First-principles data

SrLi4P2 (R-3m) by PET-MAD-S 1.6 (machine-learned potential) -> lowest optical phonon at the zone centre (negative if imaginary) 119.8 cm⁻¹
TaAu (P4/nmm, no. 129) by SCAN -> density of states within about 0.2 eV of the Fermi level 0.720 states/eV per atom, mean Fermi velocity 5.446 10⁵ m/s